With vdW-DF-cx, we obtain for a substitutional B impurity at the C site (B_C) in CaCdC2O6 (R-3) (site fraction 1/8) a cell spin magnetic moment of 0.999 μ_B and a largest on-site spin moment of 0.203 μ_B. Calculations on neutral antisite As on the Ga sublattice (As_Ga) (site 3 of 3) in ordered Ga0.5Al0.5As (Cm) (36-atom host supercell) with HSE06@PBE yield a calculated largest spacing between adjacent energy levels near the Fermi level of 0.562 eV and a calculated highest occupied to lowest unoccupied eigenvalue gap of 0.562 eV. Calculations on the (100) surface of Li3PS4 (I-42m) (11.1 Å film) with PBEsol0 yield an ionization potential (IP) of 6.8 eV. Experimentally, Te (P3121) has a work function of 5 eV (photoelectric). Calculations on trigonal tellurium(0001) surface (P3121) (13.9-Å-thick slab) with HSE03 yield a vacuum work function of 4.7 eV.